HgRbAs in No. 194
functional: the relaxation of a second structure type (r2SCAN+rVV10)
DFT bandgap difference (half-Heusler minus original structure): 0.00 eV
relative change in volume on going to the half-Heusler phase: -1.5 %

PdNiGe in No. 129
functional: the relaxation of a second structure type (r2SCAN)
DFT bandgap difference (half-Heusler minus original structure): 0.00 eV
relative change in volume on going to the half-Heusler phase: 10.5 %